Computed values

r²SCAN+rVV10 predicts that the reaction O-H* + PCl3 → O-PCl2* + HCl on amorphous Si2N2O with 1.7 NH2, 3.4 OH and 3.4 NH per nm² (1.18 nm² cell) (remark: this method missed its lab check on barriers; its edge-sharing tetrahedra may be unusually reactive; one patch of a glass that a learned potential made; the slab has a lower form) has an activation energy Ea referenced to the adsorbed state of 0.98 eV and a transition-state energy referenced to the reactants at infinite separation of 0.45 eV.

r²SCAN-D4/SMD//B3LYP-D4 predicts that the acidic hydrolysis of SiF₃-OSi(NH₂)₃ (a SiON cluster model) at the Si-O bond by H₃O⁺ in aqueous solution (associative pathway, 3 additional explicit waters, etchant concentration 1 mol/L) (remark: this method missed its lab check) has a Gibbs free energy of the product complex relative to the separated reactants at 25 °C of -31.4 kJ mol⁻¹.

transition-state theory with Eckart tunneling on r²SCAN-D4//ωB97X-D3(BJ) predicts that the gas-phase reaction between NbBr₅ and atomic H yielding NbBr₄ and HBr by abstraction (remark: not checked against measurements) has a log₁₀ of the rate coefficient in cm³ molecule⁻¹ s⁻¹ at 100 °C in the high-pressure limit of -8.8, a log₁₀ of the rate coefficient in cm³ molecule⁻¹ s⁻¹ at 200 °C in the high-pressure limit of -8.9, a log₁₀ of the rate coefficient in cm³ molecule⁻¹ s⁻¹ at 300 °C in the high-pressure limit of -8.9 and a log₁₀ of the rate coefficient in cm³ molecule⁻¹ s⁻¹ at 400 °C in the high-pressure limit of -9.0.

ωB97M-V//r²SCAN+rVV10 gives the etch step (*Si)2SiCl2 + HCl(g) → (*Si)SiCl3 + *SiH (HCl breaking the Si-Si back bond; once the site has reacted with 1 HCl) on Si(100)-(2×1):Cl with one Cl on each dimer atom (1.18 nm² surface cell) (remark: not checked against measurements; includes the strain of a crowded layer) an E_ads before reaction (negative = bound) of -0.18 eV and a ΔE_rxn (separated reactants → product) of -0.80 eV.

rev-vdW-DF2 predicts that Ta((CH3)3CNH)(NH2) adsorbed on N-terminated ε-TaN(10-11) has a total net Bader charge summed over the adsorbate atoms of -0.13 e, a work function change upon adsorption at one adsorbate per 1.12 nm² of -1.25 eV and a highest adsorbate normal-mode frequency (harmonic approximation) of 3420 1/cm.

LAK + Landauer transport predicts that the C54 TiSi2(001) / 4 atomic planes of bcc Mo(110) / C54 TiSi2(001) junction (bottom layer first, surface-cell ratio 4:11:4, strain ≤ 2.6%, close-packed rows twisted 13° at the lower interface and 13° at the upper, axes ordered a < b < c) (remark: the same calculation in r2SCAN missed its lab check on sharp joins of pure metals; an idealized interface) has a resistance–area product (RA) of 2.62 fΩ m², an average reflection probability R of 58.4 % and a Landauer conductance divided by cross-sectional area of 0.2225 ×10¹⁵ S/m².

r2SCAN meta-GGA predicts that a Zn atom (bonded to 4 O; 3.64 Å from the defect) at interstitial H (charge -1; as H on metal; nearest metals Zn at 1.7 Å, In at 2.0 Å, In at 3.0 Å, Zn at 3.1 Å and In at 3.5 Å) in a-In–Ga–Zn–O with cation ratio In:Ga:Zn = 5:1:3 (remark: such values missed their lab check; a learned potential made the glass; usually not the lowest form at this charge) has a C_Q(⁶⁷Zn) of 27.7 MHz and an electric field gradient asymmetry parameter of 0.60.

DLPNO-CCSD(T)/CBS//B3LYP-D4 plus ωB97M-V/SMD solvation with no outer waters predicts that the reaction [NbO(OH)₃(H₂O)₂] + C₃H₄O₄ ⇌ [NbO(C₃H₂O₄)(OH)(H₂O)₂] + 2 H₂O in aqueous solution (ligand, in any protonation state: malonate) (remark: not checked against measurements, and ωB97M-V/SMD's mean absolute error on binding constants is 8.1 log units) has a log K at 25 °C of 4.7.

scalar-relativistic MP2 predicts that a single gas-phase pair of neutral Na and As atoms (lowest-energy state found, classical scattering from the repulsive branch, as a function of c.m. collision energy) (remark: not checked against measurements) has a momentum transfer cross-section σmt at a collision energy of 100 eV of 2.91 Å², a momentum transfer cross-section σmt at a collision energy of 300 eV of 1.72 Å², a momentum transfer cross-section σmt at a collision energy of 1000 eV of 0.838 Å² and a momentum transfer cross-section σmt at a collision energy of 3000 eV of 0.381 Å².

HSE06 on r²SCAN geometries gives an O atom (bonded to 1 In, 1 Ga and 1 Zn; 3.27 Å from the defect) at interstitial H (charge -1; as a hydroxyl; nearest metals Zn at 2.3 Å, In at 2.5 Å, In at 2.8 Å, Zn at 2.8 Å and Ga at 3.1 Å) in amorphous In-Ga-Zn oxide (In:Ga:Zn = 1:1:2) (remark: such values missed their lab check; a learned potential made the glass; it may ionize in a larger cell; metals trap two of the electrons, and in HSE06 such forms are almost never as stable as charge +1; includes a lasting rearrangement of the glass) a NQCC C_Q for ¹⁷O of -3.14 MHz.

HSE06 hybrid DFT gives interstitial Fe in ZnInGaO4 (R3m) (remark: this charge state isn't settled) a shortest Fe–O bond length, q = +2 of 2.00 Å.

LC-ωPBE-D3(BJ)/SMD//B3LYP-D4 with no outer waters and a literature proton hydration energy gives the aqueous half-reaction [Cr(OH)(H2O)5]²⁺ + e⁻ ⇌ [Cr(OH)(H2O)4]⁺ + H2O (remark: the same calculation in ωB97M-V/SMD missed its lab check; the method's mean absolute error on like measurements is 0.44 V) a standard potential E° vs. SHE of -0.13 V.

RPBE//rev-vdW-DF2 gives the reaction Ti(N(CH3)2)2Cl* → Ti(N(CH3)2)2* + Cl* on N/Ti-terminated TiN(100) a forward activation barrier from the adsorbed reactant of 0.90 eV.

ωB97X-D3(BJ) predicts that the complexed product pair [SiCl₃(CH₂CH₂CH₂)···Si(OH)(OSiH₃)₃] from the reaction of SiCl₃(CH₂CH₂CH₃) with Si(O)(OSiH₃)₃ in the gas phase (doublet; second reactant: a molecular model of a non-bridging oxygen, which is an Si-O radical; surface modeled: silica) has a C–H separation for the bond that undergoes scission in the reaction of 2.17 Å, a Mayer bond order of the C–H bond broken in the reaction of 0.12, a d(O–H) for the bond formed by the reaction of 0.97 Å and a Mayer bond index of the O-H bond that the reaction creates of 0.89.

transition-state theory on ωB97M-V//PBE0-D3(BJ) gives the gas-phase reaction La(OMe)3 → LaH(OMe)2 + HCHO (remark: not checked against measurements; the saddle lies below the separated products; a lower saddle may have been missed) a log10 of the high-pressure-limit rate constant in s⁻¹ at 200 °C of -11.3, a log10 of the high-pressure-limit rate constant in s⁻¹ at 300 °C of -6.1 and a log10 of the high-pressure-limit rate constant in s⁻¹ at 400 °C of -2.4.

r²SCAN (VASP) predicts that W on Al's site at the intrinsic stacking fault on (111) in Al (Fm-3m) (remark: not checked against measurements; a relaxation didn't converge; the reference site may not be converged) has a ΔE_seg (site adjacent to the fault plane, nearest position, negative = segregation favored) of -0.029 eV and a segregation energy at the lowest-energy site near the fault (negative = bound) of -0.060 eV.

r²SCAN+rVV10 gives a shorted FeCAP made of (001)-oriented Pca21 Hf₀.₅Zr₀.₅O₂ and Mo(110) electrodes (sharp-interface monodomain model, 4 cation planes, ordered alloy supercell, Mo (bcc, Im-3m) strained to the film's in-plane cell, cubic fluorite reference for P) (remark: not checked against measurements) a mean cation–anion relative polar displacement along the plane normal in the bulk of 0.29 Å.

HSE06//r²SCAN+rVV10 gives the reaction OH(surface) + HCl(g) → Cl(surface) + H2O(g) on α-cristobalite SiO2(101) with 4.9 single silanols per nm², after replacing 3.7 OH per nm² by Cl (1.63 nm² cell) (remark: not checked against measurements) a mean reaction energy between zero coverage and this coverage of 0.19 eV and a mean ΔE_rxn from 2.5 nm⁻² up to this coverage of 0.20 eV.

r2SCAN meta-GGA gives a Cr_Te center in α-TeO₂ a Bader charge of the Cr atom in charge state +2 of 2.20 e, a Bader charge of the Cr atom in charge state +1 of 2.12 e, a Bader charge of the Cr atom in charge state 0 of 2.01 e, a Bader charge of the Cr atom in charge state -1 of 1.84 e and a Bader charge of the Cr atom in charge state -2 of 1.47 e.

HSE06 hybrid DFT gives F on O's site in wurtzite BeO (P63mc) a shortest F–Be bond length, q = +1 of 1.80 Å, a magnitude of the F displacement from its lattice site for defect charge +1 of 0.01 Å, a shortest F–Be bond length, q = -1 of 1.49 Å and a magnitude of the F displacement from its lattice site for defect charge -1 of 0.80 Å.

CCSD(T)//ωB97X-D3(BJ) gives dissociative electron capture by gaseous NbFCl₃ to give NbFCl₂ + Cl⁻ (remark: not checked against measurements) a thermodynamic threshold energy at 0 K of 0.49 eV.

RPBE//rev-vdW-DF2 predicts that the elementary step SiHOC(CH₃)(CHC(CH₃)(O))(ads) → acac(ads) + SiH(ads) on the Ir(111) surface (acac: acetylacetonate) (remark: not checked against measurements) has a ΔE of reaction with adsorbates at infinite separation of 0.17 eV.

harmonic transition-state theory on optB88-vdW//rev-vdW-DF2 gives the reaction CHCHC(O)CHCCHC* + O* → CCHC(O)CHCCHC* + OH* on Ru(0001) (remark: the same calculation in rev-vdW-DF2 missed its lab check on barriers) a common logarithm of the rate constant of the forward reaction in s⁻¹ per site, at 200 °C and unit coverages of -1.4, a common logarithm of the rate constant of the forward reaction in s⁻¹ per site, at 300 °C and unit coverages of 1.2, a common logarithm of the rate constant of the forward reaction in s⁻¹ per site, at 400 °C and unit coverages of 3.1 and a log10 kb (s⁻¹ per site, unit coverages) at 300 °C of 4.1.

HSE06 on r²SCAN geometries gives a Zn atom (bonded to 4 O; 3.20 Å from the defect) at an O vacancy (charge +2; the missing O was bonded to 2 In and 2 Zn; nearest metals Zn at 2.1 Å, In at 2.3 Å, In at 2.5 Å, Zn at 3.0 Å and Zn at 3.1 Å) in amorphous In-Zn oxide (In:Zn = 1:1) (remark: such values missed their lab check; a learned potential made the glass; the sign means little, as η is near 1) a C_Q(⁶⁷Zn) of -22.5 MHz.

r²SCAN-D4/SMD//B3LYP-D4 with 12 explicit outer waters gives aqueous complex formation ([Zr(OH)₂(H₂O)₆]^2+ + C₂H₂O₄ = [Zr(C₂O₄)(H₂O)₆]^2+ + 2 H₂O) (ligand, in any protonation state: oxalate) (remark: not checked against measurements, and ωB97M-V/SMD's mean absolute error on binding constants is 1.8 log units) a log K at 25 °C of 7.6.

DD-r²SCAN gives the Hᵢ–Hᵢ center in α-Al₂O₃ (R3̄c) (ground-state configuration in each charge state) (remark: not checked against measurements) a trap level Et − Ev (0/2+) of 5.15 eV, a pressure dependence of the (+2/0) level above EV, d(ET − EV)/dP of -10 meV/GPa and a pressure coefficient of the depth of the (+2/0) charge transition level below the conduction band edge of 60 meV/GPa.

rev-vdW-DF2 predicts that NH3 adsorbed on Mo/Si-terminated tetragonal MoSi2(110) (remark: this method missed its lab check) has an E_ads (negative if bound) of -1.20 eV.

harmonic transition-state theory on optB88-vdW//rev-vdW-DF2 predicts that the reaction Cu(iPr-amd)* → Cu* + iPr-amd* on Al-terminated θ-CuAl2(001) precovered with 3.8 CH3 per nm² (1.83 nm² cell, iPr-amd: N,N'-diisopropylacetamidinate) (remark: the same calculation in rev-vdW-DF2 missed its lab check on clean surfaces' barriers; the surface itself rearranges; the layer rearranges into a lower form than its reference; the search may have missed a lower arrangement of the layer; may be too fast, as any rise to the separated fragments isn't counted) has a log10(k1/s⁻¹), forward step, T = 200 °C of 4.3, a log10(k1/s⁻¹), forward step, T = 300 °C of 5.7, a log10(k1/s⁻¹), forward step, T = 400 °C of 6.6 and a log10 of the reactive sticking probability at 300 °C, assuming no blocking by the layer of 0.0.

detailed balance with unit sticking on r²SCAN+rVV10//rev-vdW-DF2 predicts that SiHCl₃* on Si-terminated C54-TiSi₂(111) (remark: the same calculation in rev-vdW-DF2 missed its lab check on binding energies; an adsorbed state has a lower form, perhaps behind a barrier; a pose with a barely broken bond is lower; some starts fell apart, so it may be short-lived) has a log10 k_des(200 °C) in s⁻¹ of 12.5, a log10 k_des(300 °C) in s⁻¹ of 13.0 and a log10 k_des(400 °C) in s⁻¹ of 13.3.

LAK on r²SCAN geometries gives a Ga atom (bonded to 5 O at 1.90 to 1.99 Å) in a-In–Ga–Zn–O with cation ratio In:Ga:Zn = 2:1:1 (pristine, quenched model 2) (remark: such values missed their lab check; a learned potential made the glass) a ⁷¹Ga NMR quadrupolar coupling parameter C_Q of 11.3 MHz.

scalar-relativistic r²SCAN gives a single gas-phase pair of neutral S and Sb atoms (lowest electronic state found, relative to the separated-atom limit) (remark: not checked against measurements) an interaction energy at a separation of 0.6 Å of 886.9 eV, an interaction energy at a separation of 0.7 Å of 531.6 eV, an interaction energy at a separation of 0.8 Å of 323.5 eV, an interaction energy at a separation of 0.9 Å of 204.9 eV, an interaction energy at a separation of 1 Å of 134.5 eV and an interaction energy at a separation of 1.1 Å of 90.25 eV.

HSE06 hybrid DFT gives wurtzite AlN with 4.17% Y on the cation sublattice (unstressed, disorder represented by a single Al₄₆Y₂N₄₈ quasirandom cell) a basal-plane static dielectric constant at fixed strain of 8.06 and a clamped static relative permittivity along the c axis of 9.62.